Computed values

Q: What does r2SCAN+rVV10 give for 1L Bi2Se3 in contact with VS2?
A: The shift of the vacuum level caused by the 2D overlayer is -0.187 eV.

Q: What does r2SCAN+rVV10 give for IrCs2Br2F4 [I4/mmm]?
A: The principal EFG component Vzz at the Ir site is -42.6 ×10²¹ V/m² and the quadrupole asymmetry parameter for iridium is 0.00.

Task: estimate the r²SCAN result for Sc2HfPt9 [P4/mmm].
Answer: magnitude of the Hf quadrupole coupling constant 115 MHz and maximum hafnium nuclear quadrupole resonance (NQR) frequency 24.7 MHz

Task: estimate the r2SCAN+rVV10 result for Cs2PdAuBr6 [I4/mmm].
Answer: principal EFG component Vzz at the Au site 3.35 ×10²¹ V/m² and quadrupole asymmetry parameter for gold 0.00